DFT results

We ran r²SCAN on the (101) surface of SrCu2As2 (I4/mmm) (7.7 Å film) and found that its density of states within about 0.2 eV of the Fermi level is 0.338 states/eV per atom.
We ran LDA on PdIr (R-3m) and found that its density of states within about 0.2 eV of the Fermi level is 1.323 states/eV per atom and its mean Fermi velocity is 4.469 10⁵ m/s.
We ran PET-OMat-S (machine-learned potential) on ScVSi4 (F222) and found that its lowest optical phonon at the zone centre (negative if imaginary) is 151.8 cm⁻¹.
We ran GGA-PBEsol on In2Ag3Au (Pm) and found that its volume is 18.3 Å³ per atom.